We ran DFT-r2SCAN on the vacancy–F complex (Va_O–F_O) in m-hafnium dioxide (lowest formation energy configuration for each q) (remark: not checked against measurements) and found that its lowest principal value of the defect elastic dipole, q = -1, Fermi energy at the valence-band maximum (expansion positive) is -2.2 eV, its second-largest principal value of the elastic dipole tensor Pij at q = -1 with the Fermi level at the valence band edge (positive sign for expansion) is -0.9 eV and its elastic dipole tensor, max. principal value (q = -1, EF at VBM, > 0 for expansion) is 7.8 eV. When Ti incorporated on the Ga sublattice (Ti_Ga) in beta-gallia [C2/m, no. 12] (lowest formation energy configuration for each q) is calculated with DFT-HSE06 (remark: the supercell may bias an open shell's anisotropy; not checked against measurements), the lowest principal value of the force dipole tensor at defect charge q = 0 (positive when it dilates the crystal) is 3.2 eV, the intermediate eigenvalue of the elastic dipole tensor in charge state 0 (positive for lattice expansion) is 3.5 eV and the largest eigenvalue of the defect force-dipole tensor at charge 0 (positive when the defect expands the lattice) is 5.3 eV. When interstitial Si in beta-Si3N4 [P63/m] (in its lowest form at each charge) is calculated with DD-r2SCAN (remark: the spin is unsure; not checked against measurements), the lowest principal value of the force dipole tensor at defect charge q = 0 (positive when it dilates the crystal) is 0.8 eV, the intermediate eigenvalue of the elastic dipole tensor in charge state 0 (positive for lattice expansion) is 7.6 eV and the largest eigenvalue of the defect force-dipole tensor at charge 0 (positive when the defect expands the lattice) is 18.2 eV. When Bi incorporated on the Al sublattice in α-alumina [R-3c] (lowest-energy configuration for each charge state) is calculated with DFT-r2SCAN (remark: not checked against measurements), the lowest principal value of the defect elastic dipole, q = +2, Fermi energy at the valence-band maximum (expansion positive) is 18.0 eV, the second-largest principal value of the elastic dipole tensor Pij at q = +2 with the Fermi level at the valence band edge (positive sign for expansion) is 18.0 eV and the elastic dipole tensor, max. principal value (q = +2, EF at VBM, > 0 for expansion) is 30.9 eV. When Cd incorporated on the Zr sublattice (Cd_Zr) in m-zirconium oxide (lowest formation energy configuration for each q) is calculated with DFT-HSE06 (remark: not checked against measurements), the lowest principal value of the force dipole tensor at defect charge q = 0 (positive when it dilates the crystal) is 3.3 eV, the intermediate eigenvalue of the elastic dipole tensor in charge state 0 (positive for lattice expansion) is 10.8 eV and the largest eigenvalue of the defect force-dipole tensor at charge 0 (positive when the defect expands the lattice) is 13.9 eV. When the O–Hf complex (O_N–Hf_Al) in wurtzite aluminum nitride [P6_3mc, no. 186] (lowest formation energy configuration for each q) is calculated with DFT-r2SCAN (remark: not checked against measurements), the lowest principal value of the defect elastic dipole, q = -1, Fermi energy at the valence-band maximum (expansion positive) is 9.0 eV, the second-largest principal value of the elastic dipole tensor Pij at q = -1 with the Fermi level at the valence band edge (positive sign for expansion) is 21.3 eV and the elastic dipole tensor, max. principal value (q = -1, EF at VBM, > 0 for expansion) is 21.5 eV. When the O–Zn complex (O_i–Zn_Si) in diamond cubic silicon (lowest formation energy configuration for each q) is calculated with DFT-HSE06 (remark: the pair may not be bound), the lowest principal value of the defect elastic dipole, q = -2, Fermi energy at the valence-band maximum (expansion positive) is 3.6 eV, the second-largest principal value of the elastic dipole tensor Pij at q = -2 with the Fermi level at the valence band edge (positive sign for expansion) is 3.6 eV and the elastic dipole tensor, max. principal value (q = -2, EF at VBM, > 0 for expansion) is 16.8 eV. When Be incorporated on the Si sublattice (Be_Si) in β-silicon carbide (lowest formation energy configuration for each q) is calculated with DD-r2SCAN (remark: the spin is unsure; not checked against measurements), the lowest principal value of the force dipole tensor at defect charge q = 0 (positive when it dilates the crystal) is -1.3 eV, the intermediate eigenvalue of the elastic dipole tensor in charge state 0 (positive for lattice expansion) is -0.2 eV and the largest eigenvalue of the defect force-dipole tensor at charge 0 (positive when the defect expands the lattice) is 2.8 eV. When Cr incorporated on the Hf sublattice (Cr_Hf) in HfZrO4 (HZO) [Pc, no. 7] (ordered alloy, lowest-energy configuration for each charge state) is calculated with DD-r2SCAN (remark: the supercell may bias an open shell's anisotropy; not checked against measurements), the lowest principal value of the defect elastic dipole, q = -2, Fermi energy at the valence-band maximum (expansion positive) is 0.1 eV, the second-largest principal value of the elastic dipole tensor Pij at q = -2 with the Fermi level at the valence band edge (positive sign for expansion) is 4.1 eV and the elastic dipole tensor, max. principal value (q = -2, EF at VBM, > 0 for expansion) is 9.9 eV. When Si incorporated on the In sublattice (Si_In) in cubic indium sesquioxide (lowest formation energy configuration for each q) is calculated with DD-r2SCAN (remark: not checked against measurements), the lowest principal value of the defect elastic dipole, q = +1, Fermi energy at the valence-band maximum (expansion positive) is -19.6 eV, the second-largest principal value of the elastic dipole tensor Pij at q = +1 with the Fermi level at the valence band edge (positive sign for expansion) is -19.6 eV and the elastic dipole tensor, max. principal value (q = +1, EF at VBM, > 0 for expansion) is -14.8 eV. We ran DD-r2SCAN on the H–H complex (H_i–H_i) in rhombohedral lanthanum aluminum oxide (lowest formation energy configuration for each q) (remark: rough, as the host's stress is far from linear; not checked against measurements) and found that its lowest principal value of the defect elastic dipole, q = +2, Fermi energy at the valence-band maximum (expansion positive) is 3.6 eV, its second-largest principal value of the elastic dipole tensor Pij at q = +2 with the Fermi level at the valence band edge (positive sign for expansion) is 5.8 eV and its elastic dipole tensor, max. principal value (q = +2, EF at VBM, > 0 for expansion) is 21.5 eV. We ran DFT-HSE06 on interstitial Al in wurtzite GaN [P63mc] (in the lowest form on its migration path) (remark: a rival form or path lies close; not checked against measurements) and found that its lowest principal value of the defect elastic dipole, q = +1, Fermi energy at the valence-band maximum (expansion positive) is 11.1 eV, its second-largest principal value of the elastic dipole tensor Pij at q = +1 with the Fermi level at the valence band edge (positive sign for expansion) is 18.5 eV and its elastic dipole tensor, max. principal value (q = +1, EF at VBM, > 0 for expansion) is 35.6 eV. When a P interstitial defect (P_i) in alpha-quartz silicon dioxide [P3_221, no. 154] (in the lowest-energy configuration along its migration path) is calculated with DFT-PBEsol (remark: a rival form or path lies close; not checked against measurements), the lowest principal value of the defect elastic dipole, q = -1, Fermi energy at the valence-band maximum (expansion positive) is 1.8 eV, the second-largest principal value of the elastic dipole tensor Pij at q = -1 with the Fermi level at the valence band edge (positive sign for expansion) is 9.6 eV and the elastic dipole tensor, max. principal value (q = -1, EF at VBM, > 0 for expansion) is 13.1 eV.